- InAlN2 [R-3m], +1.12% shear strain between [1-100] and [0001]: PBEsol on HSE06 bands + spin-orbit coupling electron mobility at 300 K (mean over directions) 975.4 cm²/(V s), hole mobility at 300 K (mean over directions) 78.21 cm²/(V s)
- potassium tetrafluorozincate (K2ZnF4) [I4/mmm]: SevenNet-l3i5 (machine-learned potential) lowest optical phonon at the zone centre (negative if imaginary) 93.84 cm⁻¹
- B2AsSb [R3m], +4.5% biaxial strain in the (11-20) plane, other dimensions held: HSE06@PBE theoretical band gap 1.00 eV
- rock-salt BaTe [Fm-3m]: PBE0@PBE theoretical band gap 2.85 eV